Computed values

## NiMnTeS [R3m]
r2SCAN+rVV10 results
rms displacement along one axis at 298 K (Ni): 0.109 Å
rms displacement along one axis at 298 K (Mn): 0.122 Å
rms displacement along one axis at 298 K (Te): 0.110 Å
rms displacement along one axis at 298 K (S): 0.116 Å

## Pd(AsF₆)₂ [P1̄]
r2SCAN+rVV10 results
rms displacement along one axis at 298 K (Pd): 0.112 Å
rms displacement along one axis at 298 K (As): 0.119 Å
rms displacement along one axis at 298 K (F): 0.153 Å

## HgZn2Se3 [Cc]
r2SCAN+rVV10 results
rms displacement along one axis at 298 K (Hg): 0.163 Å
rms displacement along one axis at 298 K (Zn): 0.123 Å
rms displacement along one axis at 298 K (Se): 0.112 Å

## Mn6OF11 [C2]
r2SCAN+U results
rms displacement along one axis at 298 K (Mn): 0.091 Å
rms displacement along one axis at 298 K (O): 0.115 Å
rms displacement along one axis at 298 K (F): 0.120 Å